{"formula": "V6ZnHgN", "sg": "I4/mmm", "xc": "SG4", "D(E) averaged from about 0.4 eV below to about 0.4 eV above EF [states/eV per atom]": 0.956}
{"formula": "hexagonal ThCd2", "sg": "P6/mmm", "xc": "HSE06", "remark": "doubtful", "D(E) averaged from about 0.2 eV below to about 0.2 eV above EF [states/eV per atom]": 0.720, "Fermi-surface average of vF [10⁵ m/s]": 4.928}
{"formula": "triclinic TiAgF6", "sg": "P-1", "case": "neutral fluorine-site vacancy (site 1 of 3), supercell of 32 atoms", "xc": "r²SCAN+D3(BJ)-ATM", "M_tot per cell [μB]": 3, "max. atomic spin moment ms [μB]": 0.592}
{"formula": "tetragonal YScAs", "sg": "P4/nmm", "xc": "r2SCAN", "D(E) averaged from about 0.2 eV below to about 0.2 eV above EF [states/eV per atom]": 0.733}
{"formula": "GaSeS", "sg": "P1", "case": "As substituting for Se (3-fold site), 25% As", "xc": "PBEsol", "remark": "doubtful", "volume change per atom [%]": 3.723}
{"formula": "orthorhombic Zn3Ga2Si3N8", "sg": "Cmm2", "case": "aluminum atom occupying a zinc lattice site (4-fold site), site fraction 1/6", "xc": "HSE06", "remark": "doubtful", "M_tot per cell [μB]": 0.000, "max. atomic spin moment ms [μB]": 0.000}
{"formula": "tetragonal Mg3Sc4Rh(110)", "sg": "P4/mmm", "case": "thickness t = 9.2 Å", "xc": "HSE06", "remark": "doubtful", "spin polarisation of the electronic states near the Fermi level [%]": 11.95}
{"formula": "rhombohedral La2Pd6Al(0001)", "sg": "R-3m", "case": "thickness t = 11.6 Å", "xc": "r2SCAN", "electron work function [eV]": 4.13}
{"formula": "β-WSnO4", "case": "indium atom occupying a tin lattice site, site fraction 1/4", "xc": "r2SCAN", "energy of substitution [eV]": 0.67}
{"formula": "tetragonal CaPdAgSi2(100)", "sg": "I-4m2", "case": "thickness t = 10.5 Å", "xc": "HSEsol", "calculated electronic band gap [eV]": 0.00}
{"formula": "monoclinic Na2In2GeSe6", "sg": "Cc", "xc": "DD-RSH-CAM", "calculated widest DOS gap near the Fermi level EF [eV]": 2.947, "calculated occupied-unoccupied gap [eV]": 2.947, "experimental value": "band gap = 2.47 eV (monoclinic)"}
{"formula": "tetragonal BaCaPb2Sn4O12", "sg": "P4/mmm", "xc": "r2SCAN", "density ρ [g/cm³]": 7.689, "mean nearest-neighbour distance [Å]": 2.207, "cell length a [Å]": 5.773, "cell length c [Å]": 8.156, "average distance from Ba to its 12 nearest neighbors [Å]": 2.890, "average distance from Ca to its 12 nearest neighbors [Å]": 2.861}
{"formula": "K2Cu3Ge5O14", "sg": "P-1", "xc": "r²SCAN+D3(BJ)", "max. atomic spin moment ms [μB]": 0.690}
{"formula": "monoclinic GeBiTe3", "sg": "P2_1/m", "case": "ultrathin sheet, 1L", "xc": "HSE06", "remark": "doubtful", "D(E) averaged from about 0.2 eV below to about 0.2 eV above EF [states/eV per atom]": 0.328}
{"formula": "Zr8NO2", "sg": "P-3m1", "xc": "SevenNet-0 (machine-learned potential)", "remark": "without LO-TO splitting", "highest optical phonon frequency at Γ [cm⁻¹]": 466}
{"formula": "Mg5Au6Ga", "sg": "C2/m", "case": "neutral Mg-on-Au antisite (next to 6 Au, 1 Ga and 7 Mg), 24-atom cell", "xc": "r²SCAN+rVV10", "remark": "doubtful", "D(E) averaged from about 0.4 eV below to about 0.4 eV above EF [states/eV per atom]": 0.304}